Zr2CrN3 [Immm, orthorhombic], (010) surface, 4.5 Å slab by DFT (r2SCAN) → net moment 0.6 μB per atom
InCdTiCl6 [P312, trigonal], (11-20) surface, 9.9 Å slab by HSEsol → net moment 0.1 μB per atom
Hf2Zr2VSe10 [C2/m] by DFT (r2SCAN) → net moment 0.1 μB per atom
VSnS4 [P21/c], (001) surface, 12.4 Å film by vdW-DF-cx → net moment 0.2 μB per atom
CrRh3 [Pm-3m] by hybrid DFT (HSE06) → net moment 0.5 μB per atom
Ni4Au3 [I4/mmm, tetragonal], (100) surface, 5.5 Å slab by BEEF-vdW → net moment 0.4 μB per atom
TiAu, (100) film, about 14 Å thick, with Pt for the outermost Au by vdW-DF (remark: doubtful) → net moment 0.2 μB per atom
YMnAu4 [P4/mmm, tetragonal], (110) surface, 10.0 Å slab by DFT-LDA → net moment 0.7 μB per atom
ErNi3Si2 [P6/mmm, hexagonal] by hybrid DFT (HSE06) (remark: doubtful: the cells may be in different spin or electronic states, so their differences needn't come from the stated change) → net moment 0.6 μB per atom
VCoAs [Pnma, orthorhombic], (001) surface, 13.7 Å slab by DFT (PBEsol) (remark: doubtful) → net moment 0.1 μB per atom
HfVSe3Te [Cm, monoclinic] by rVV10 → net moment 0.2 μB per atom
FeIr4Zn [P4/mmm, tetragonal] by DFT (PBEsol) (remark: not the ground state) → net moment 0.3 μB per atom